Q: What does r2SCAN ΔSCF on r2SCAN+rVV10 geometries give for a surface Si atom (bonded to 3 Si, and to S of the adsorbate; 0.3 Å below the adsorbate-free surface's top heavy atom) beside reacted SF4 (split into FS (on Si) and 3 × F (on Si)) on bare Si(100) in the p(2×2) buckled-dimer reconstruction (adsorbed at an areal density of 0.85/nm²) (remark: its lab check passed, but had no case like this; other products may be lower)?
A: The core-level Si 2p3/2 binding energy (from the vacuum level of the adsorbate-free surface, calibrated to one measured line) is 104.56 eV, the core-level Si 2p3/2 binding-energy shift (relative to the substrate's own line) is 0.32 eV, the initial-state part of the Si 2p3/2 shift (relative to the substrate's own line) is 0.11 eV and the final-state (screening) part of the Si 2p3/2 shift (relative to the substrate's own line) is 0.21 eV.

Task: estimate the PBEsol ΔSCF on r2SCAN+rVV10 geometries result for a surface Si atom (bonded to 4 O, and to S of the adsorbate; 1.5 Å below the adsorbate-free surface's top heavy atom) beside intact adsorbed BuSH on dehydrated amorphous SiO₂ surface exposing strained silicon atoms and bearing 1.4 free OH groups per square nanometer (adsorbed at an areal density of 0.69/nm²) (remark: its lab check passed, but had no case like this; one small patch, and a learned potential made the glass; the surface is metastable, as it has a lower form).
Answer: core-level Si 2p3/2 binding energy (from the vacuum level of the adsorbate-free surface, calibrated to one measured line) 108.98 eV and core-level Si 2p3/2 binding-energy shift (relative to the substrate's own line) 0.41 eV

Q: What does RPBE ΔSCF on r2SCAN+rVV10 geometries give for a surface Si atom (bonded to 3 Co and 2 Si, and to N of the adsorbate; 0.1 Å above the adsorbate-free surface's top heavy atom; one of 3 alike) beside intact adsorbed Hf(NEtMe)4 on Si-terminated bare CoSi₂(111) surface (outermost trilayer Si-Co-Si) (adsorbed at an areal density of 0.91/nm²) (remark: its lab check passed, but had no case like this)?
A: The core-level Si 2p3/2 binding energy (from the Fermi level, calibrated to one measured line) is 99.48 eV and the core-level Si 2p3/2 binding-energy shift (relative to the substrate's own line) is -0.02 eV.

Task: estimate the r2SCAN ΔSCF on r2SCAN+rVV10 geometries result for a surface Si atom (bonded to 4 Ni and Si, and to Cl of the adsorbate; 0.1 Å above the adsorbate-free surface's top heavy atom) beside reacted SiH3Cl (split into SiH3 (on Ni and Si) and Cl (on Si)) on NiSi(010) (clean surface, Pnma indexing, b = shortest axis) (adsorbed at an areal density of 0.89/nm²) (remark: its lab check passed, but had no case like this; the thin slab distorts; the surface is metastable, as it has a lower form; other products may be lower).
Answer: core-level Si 2p3/2 binding energy (from the Fermi level, calibrated to one measured line) 99.87 eV, core-level Si 2p3/2 binding-energy shift (relative to the substrate's own line) 0.30 eV, initial-state part of the Si 2p3/2 shift (relative to the substrate's own line) 0.22 eV and final-state (screening) part of the Si 2p3/2 shift (relative to the substrate's own line) 0.08 eV